Computed values

aluminum nitride (No. 186), ordered alloy with boron at a site fraction x = 1/4 on the aluminum sublattice, wurtzite structure, neutral Al3BN4 cell of symmetry Cm, B fills whole (0001) planes, in tension along [0001], other stresses relaxed / DFT (r2SCAN) (remark: the cell distorts with no load, and only one orientation of that was followed; B has broken a bond, so the cell is no longer wurtzite) / distance between the Al-N neighbours that the load stretches most (at 12.5% tensile strain): 2.076 Å / distance between the Al-N neighbours that the load stretches most (at 15% tensile strain): 2.148 Å / distance between the Al-N neighbours that the load stretches most (at 17.5% tensile strain): 2.249 Å / distance between the Al-N neighbours that the load stretches most (at 18.8% tensile strain): 2.298 Å / distance between the Al-N neighbours that the load stretches most (at 20% tensile strain): 2.362 Å